{"compound": "O-site vacancy in 2:1 Ga:Zn amorphous oxide (cation atomic ratio)", "method": "r2SCAN", "remark": "a learned potential made the glass; not checked against measurements", "std. dev. over samples of the long-range hopping barrier from the deepest site, charge +2 [eV]": 0.25}
{"compound": "interstitial H in amorphous In-Ga-Zn oxide (In:Ga:Zn = 2:1:2)", "system": "161-atom sample no. 5", "method": "r2SCAN + transition-state theory", "remark": "a learned potential made the glass; the activation energy is too high, to judge by measurements", "E_a of defect diffusion in charge state +1, 100–400 °C [eV]": 1.42, "log₁₀(D₀ / cm² s⁻¹) for charge state +1, 100–400 °C": -1.6}
{"compound": "Ru_6 cluster on the clean wurtzite ZnO(10-10) surface", "system": "prior to any reaction with the substrate", "method": "r2SCAN+rVV10", "remark": "this method missed its lab check; the flat form isn't level", "energy of the heaped or upright form less the flat-lying form [eV]": -0.56}
{"compound": "V_Al at a (11-20) 180° domain wall in wurtzite AlN", "system": "armchair IDB, q = -3, 1 defect per 107 Å² of wall, rigid planar wall motion", "method": "r2SCAN on r2SCAN+rVV10 geometries", "remark": "not checked against measurements", "E_b of the pristine domain wall (same wall area) [eV]": 2.048}
{"compound": "interstitial H near the interface of Si3N4 on the polar faces of Al0.25Ga0.75N", "system": "1.2 Å into the Al0.25Ga0.75N from interface 1, the metal face, (0001), of Al0.25Ga0.75N against Si3N4, bonded to 1 N at charge +1, bonded to 2 Al + 1 Ga at charge -1", "method": "TASK", "remark": "one site in one model; shallow levels aren't counted; its depth differs with its charge", "stable defect charge at E_F − E_V = 0, with E_V that of Al0.25Ga0.75N [e]": 1, "lowest-energy charge state with the Fermi level at the Al0.25Ga0.75N CBM [e]": -1}
{"compound": "Ga1 In1 O4 Zn1", "space_group": "P2/m", "system": "Ga antisite on the Zn site neighboring an O-site vacancy, ordered-cation cell, O site, neighbours 3 In + 1 Zn, d_avg = 2.12 Å, M = 1 μB (q = +2), M = 0 μB (q = +1), metastable at q = +1", "method": "HSE06", "remark": "one charge is never the lowest (negative U); the pair isn't bound at some charges; such energies were too low in their lab check", "vertical defect-to-conduction-band transition energy, initial charge +1 [eV]": 2.44, "vertical PL energy, valence band hole captured by the defect at q = +1 [eV]": 0.58}
{"compound": "monoclinic (P21/c) HfO2 with Al on 3.12% of the cation sites, Gd on 3.12% of the cation sites and compensating vacancies on 1.56% of the O sites", "system": "stress-free, one quasi-random Hf30AlGdO63 cell", "method": "r2SCAN+rVV10", "mean Al charge state from Bader partitioning, positive for electron loss [e]": 2.59, "mean Hf charge state from Bader partitioning, positive for electron loss [e]": 2.72, "mean Gd charge state from Bader partitioning, positive for electron loss [e]": 2.20, "mean O charge state from Bader partitioning, positive for electron loss [e]": -1.37}
{"compound": "Y-terminated YSi(010) surface, CrB structure type, atomically flat and clean", "system": "as-cut spacing of 0.68 Å from the top layer to the (Si) layer below, primitive surface cell", "method": "r2SCAN", "remark": "not checked against measurements", "R_inter (fraction of electrons reflected into another band)": 0.12}
{"compound": "bare W(110)", "system": "reaction Mo(MeCp)(CO)2(NO) → Mo(MeCp)(CO)(NO)* + CO* (Mo(MeCp)(CO)2(NO) = dicarbonyl(methylcyclopentadienyl)(nitrosyl)molybdenum) at a full inhibitor layer of (dimethylamino)trimethylsilane (bound by SiMe3(NMe2) → SiC5H14N* + ½ H2; 2.0 per nm²), 1.48 nm² cell, gas at 10 Pa", "method": "transition-state theory on rev-vdW-DF2//r2SCAN+rVV10", "remark": "not checked against measurements; from a constrained structure, not a true saddle; other bonds change too; the inhibitors move aside, over an unknown barrier; the top may be a constrained point on the way into the layer; with estimated vibrations", "base-10 logarithm of the reverse rate coefficient in s⁻¹ at 250 °C": -54.8}
{"compound": "third transition state in the aqueous cleavage of the Si-Si bond of SiH2(OH)-SiH3 (a cluster model of silicon) by OH⁻", "system": "3 further explicit waters, etchant at 1 mol/L, associative path; at this point: H transfer", "method": "ωB97M-V/SMD//B3LYP-D4", "IAO charge on the central Si atom [e]": 1.35, "IAO charge on the leaving Si [e]": -0.05}
{"compound": "wurtzite GaN containing 8.33 at.% boron relative to total cations", "system": "(0001) epitaxial film, -2% biaxial strain, alloy modeled by one Ga44B4N48 SQS", "method": "PBEsol", "remark": "not checked against measurements", "unit-cell parameter a [Å]": 3.067, "c-axis length [Å]": 5.153}
{"compound": "third intermediate in the aqueous cleavage of the Ge-O bond of Ge(OH)F2-OGe(OH)3 (a cluster model of GeO2) by HF with H3O⁺", "system": "3 further explicit waters, etchant at 1 mol/L, its parts already together, associative path; at this point: adduct", "method": "B3LYP-D4/C-PCM", "Ge-O bond distance (bond to the leaving group) [Å]": 1.948}
{"compound": "bare Ru(0001) surface", "system": "ordered monolayer of the alkyne C14H26 (R-C≡CH → RCC* + ½ H2, R = dodecyl)", "method": "rev-vdW-DF2", "remark": "not checked against measurements; a small difference, which magnifies errors", "grafting energy per additional molecule between grafting densities of 3.97 and 4.54 nm⁻² (negative = favourable) [eV]": -2.7, "grafting energy per additional molecule between grafting densities of 4.54 and 5.29 nm⁻² (negative = favourable) [eV]": -3.0}
{"compound": "clean (100) surface of TiN", "system": "reaction Mo(MeCp)(CO)2(NO) → O* + C8H7MoNO2* (Mo(MeCp)(CO)2(NO) = dicarbonyl(methylcyclopentadienyl)(nitrosyl)molybdenum) at a full inhibitor layer of acetic acid (bound by AcOH → C2H3O2* + ½ H2; 5.6 per nm²), 1.78 nm² surface unit cell, gas-phase pressure of 10 Pa", "method": "transition-state theory on rev-vdW-DF2//r2SCAN+rVV10", "remark": "not checked against measurements; from a constrained structure, not a true saddle; its electronic state is in doubt; the top may be a constrained point on the way into the layer; with estimated vibrations", "log k (base 10, k in s⁻¹) for the surface reaction from the adsorbed state at 250 °C": -26.9}
{"compound": "gas-phase dissociative ionization e⁻ + AlH(SiMe3) → AlH + SiMe3⁺ + 2 e⁻", "method": "ωB97M-V//ωB97X-D3(BJ)", "remark": "not checked against measurements", "thermochemical threshold at 0 K [eV]": 7.43}
{"compound": "a-InGaZnO (In:Ga:Zn = 2:1:3)", "system": "O atom (bonded to 3 In; to 4 In without the defect; 2.39 Å from the defect) at an O vacancy (charge +2; the missing O was bonded to 2 In, 1 Ga and 1 Zn; nearest metals In at 2.4 Å, In at 2.5 Å, Zn at 2.6 Å, Ga at 2.8 Å and Zn at 2.9 Å)", "method": "r2SCAN", "remark": "such values missed their lab check; a learned potential made the glass", "¹⁷O quadrupole coupling constant (C_Q) [MHz]": 4.93, "EFG asymmetry parameter η": 0.54}
{"compound": "a-InGaZnO (In:Ga:Zn = 1:1:2)", "system": "O atom (neighbours Zn at 1.92 Å (which has 5 O), Ga at 2.06 Å (6 O), Zn at 2.08 Å (4 O), In at 2.12 Å (6 O)), defect-free, melt-quenched sample 2, broadened by 1 eV, energy scale aligned to the experimental peak of ZnO", "method": "LAK with a full core hole on r2SCAN geometries", "remark": "such values missed their lab check; a learned potential made the glass", "oxygen K-edge XAS onset (0.25 Mb cross-section threshold) [eV]": 532.15, "centre of gravity of the oxygen K-edge X-ray absorption spectrum over 528–548 eV [eV]": 538.65, "X-ray absorption peak energy E_p (O K edge, 1st of 3 peaks) [eV]": 535.1, "E_peak (O K-edge XAS, 2nd of 3 peaks) [eV]": 538.0, "energy of the 3rd of 3 absorption maxima at the oxygen K edge [eV]": 546.5}
{"compound": "amorphous phase of In2O3", "system": "reaction In-O + H2O → In-OH + H-O of one molecule with one In-O bond, one typical site with d(In–O) = 2.23 Å, CN(attacked In) = 6 O, CN(leaving O) = 4 In, ∠In–O–In = 101°, 103° and 114° to this bond", "method": "PBE0-D3(BJ) on r2SCAN+rVV10 geometries", "remark": "a learned potential made the glass", "theoretical band gap at Γ of the host cell before the molecule is added [eV]": 2.91, "theoretical reactant-state energy gap of the cell at the Gamma point (molecule alongside) [eV]": 2.98, "theoretical transition-state band gap at Γ [eV]": 2.86, "theoretical zone-center band gap of the reacted supercell [eV]": 2.83}
{"compound": "(2×1)-reconstructed Si0.5Ge0.5(100) surface with each dimer atom terminated by one chlorine atom", "system": "etch step (*Ge)2(*GeCl)SiCl → the surface without it + SiCl2(g) (SiCl2 leaving, with its neighbour's Cl), at the Si that starts bonded to Cl at 2.04, Ge at 2.38, Ge at 2.39 and Ge at 2.46 Å, whose 2.39 Å bond breaks, whose 2.38 Å bond breaks, whose 2.46 Å bond breaks, 1.22 nm² cell", "method": "transition-state theory on rev-vdW-DF2//r2SCAN+rVV10", "remark": "r2SCAN+rVV10 missed its lab check on barriers; for the first to leave a perfect terrace; its electronic state is in doubt; one random arrangement of the alloy; the products lie above the transition state", "log₁₀ k at 25 °C (barrier crossing, k in s⁻¹)": -36.2, "log₁₀ k at 250 °C (barrier crossing, k in s⁻¹)": -14.3, "log₁₀ k at 600 °C (barrier crossing, k in s⁻¹)": -2.7}
{"compound": "Al2 Ge2 Y1", "space_group": "P-3m1", "system": "r2SCAN-relaxed structure", "method": "r2SCAN + spin-orbit coupling + Boltzmann transport with a constant mean free path", "remark": "the same calculation in r2SCAN missed its lab check; so anisotropic that a polycrystal's value can lie far from the mean", "single-band carrier concentration at 295 K from the absolute value of the mean R_H [×10²² cm⁻³]": 1.16, "Hall mobility per nm of mean free path at 295 K [cm² V⁻¹ s⁻¹]": 2.98}
{"compound": "amorphous SiO2 surface with 1.4 free OH/nm²", "system": "etch step (*O)3Si(OH) + HF(g) → (*O)2SiF(OH) + *OH (HF breaking the Si-O back bond), Si site, reactant r(Si-O) = 1.62, 1.64, 1.64, 1.66 Å, rupture of the 1.64 Å bond, A_cell = 1.45 nm²", "method": "rev-vdW-DF2//r2SCAN+rVV10", "remark": "r2SCAN+rVV10 missed its lab check on barriers; one patch of a glass that a learned potential made; one site of one small amorphous model; the surface is metastable, as it has a lower form", "transition state energy E_TS referenced to the free reactants [eV]": 0.49, "reverse activation energy [eV]": 0.53}
{"compound": "zinc blende AlN with Sc on 33.3% of the cation sites", "system": "stress-free, one quasi-random Al32Sc16N48 cell", "method": "HSE06 on r2SCAN+rVV10 geometries", "remark": "not checked against measurements", "E − E_wz [meV per formula unit]": 106.9}
{"compound": "an isolated pair of neutral Mn and Rb atoms", "system": "lowest electronic state found, relative to the separate atoms", "method": "scalar-relativistic LDA", "remark": "not checked against measurements", "interatomic potential at 0.6 Å [eV]": 859.9, "interatomic potential at 0.7 Å [eV]": 508.4, "interatomic potential at 0.8 Å [eV]": 302.4, "interatomic potential at 0.9 Å [eV]": 181.4, "interatomic potential at 1 Å [eV]": 114.2, "interatomic potential at 1.1 Å [eV]": 72.43}
{"compound": "a-InGaZnO (In:Ga:Zn = 5:1:3)", "system": "O atom (neighbours Ga at 1.95 Å (which has 4 O), In at 2.10 Å (6 O), In at 2.12 Å (6 O); 3.27 Å from the defect) at an O vacancy (charge 0; the missing O was bonded to 1 Ga and 2 Zn; nearest metals Ga at 1.6 Å, Zn at 1.7 Å, Zn at 1.7 Å, Zn at 3.0 Å and Zn at 3.2 Å), broadening = 1 eV, energy calibrated to expt. ZnO peak", "method": "LAK with a full core hole on r2SCAN geometries", "remark": "such values missed their lab check; a learned potential made the glass", "oxygen K-edge XAS onset (0.25 Mb cross-section threshold) [eV]": 531.65, "centre of gravity of the oxygen K-edge X-ray absorption spectrum over 528–548 eV [eV]": 538.61, "X-ray absorption peak energy E_p (O K edge, 1st of 3 peaks) [eV]": 533.2, "E_peak (O K-edge XAS, 2nd of 3 peaks) [eV]": 538.1, "energy of the 3rd of 3 absorption maxima at the oxygen K edge [eV]": 545.5}
{"compound": "two-atom system of uncharged Tc and Lu in free space", "system": "lowest unrestricted SCF solution located", "method": "scalar-relativistic CCSD(T)", "remark": "unlike r2SCAN's", "excess of α over β electrons at an interatomic distance of 0.4 Å": 2}
{"compound": "surface reaction SiBr3(a) → SiBr2(a) + Br(a) on the Si termination of hexagonal MoSi2(10-11)", "method": "rev-vdW-DF2", "remark": "this method missed its lab check; the surface itself rearranges", "intrinsic activation energy of the surface step, from the adsorbed reactant [eV]": 0.12}
{"compound": "single Na adatom on a freestanding 1T-PtSe2 monolayer", "method": "dielectric-dependent range-separated hybrid r2SCAN", "remark": "depends on the cell's size; a charge is only barely stable; such values missed their lab check", "E(0/−1) - E_VBM [eV]": 2.38, "E_CBM - E(0/−1) [eV]": 0.09, "(0/-1) charge transition level relative to the vacuum level [eV]": -4.06}
{"compound": "amorphous ZrO2 between TiN(001) electrodes with 5.2 more O per nm²", "system": "Zr atom (bonded to 7 O at 2.02 to 2.43 Å; 3.3 Å into the amorphous ZrO2 from the electrode's outer plane) in a stack", "method": "PBEsol ΔSCF on r2SCAN geometries", "remark": "atoms' shifts narrowly missed their lab check; one small model of the interface; a final state screened by an electron from the metal, up to 1 eV under the poorly screened one; the oxide's binding energies are probably too high", "Zr 3d binding energy relative to gas-phase ZrF4 (solid referenced to the Fermi level, gas to the vacuum level) [eV]": -8.98}
{"compound": "gas-phase reaction Mo(CO)6 → Mo(CO)5 + CO", "method": "ωB97M(2)//PBE0-D3(BJ)", "remark": "the same calculation in ωB97M-V missed its lab check", "reaction enthalpy at 298 K [kJ/mol]": 167.1}
{"compound": "Si(100)-(2×1) slab fully Cl-capped at the dimers, one Cl per dimer atom", "system": "etch step (*Ge)2SiCl2 + HCl(g) → (*Ge)SiCl3 + *GeH (HCl breaking the Si-Ge back bond; once the site has reacted with 1 Cl2; Ge in place of two of the site's Si neighbours), surface area of 1.18 nm² per cell", "method": "r2SCAN+rVV10", "remark": "includes the strain of a crowded layer", "new Si–Cl bond length in the product [Å]": 2.06, "new Ge–H bond length in the product [Å]": 1.55}
{"compound": "gaseous SnCl2(NH2)⁺", "system": "cation of: amidodichlorotin", "method": "ωB97M-V//ωB97X-D3(BJ)", "spin degeneracy of the electronic ground state": 1}
{"compound": "gaseous P(NH2)", "system": "name: amidophosphorus", "method": "CCSD(T)//ωB97X-D3(BJ)", "remark": "not checked against measurements; a ground state's spin is unsure", "vertical ionisation energy (VIE) [eV]": 7.70, "adiabatic ionisation potential (AIP) [eV]": 7.47, "vertical electron affinity [eV]": 0.52, "adiabatic electron affinity (AEA) [eV]": 0.57}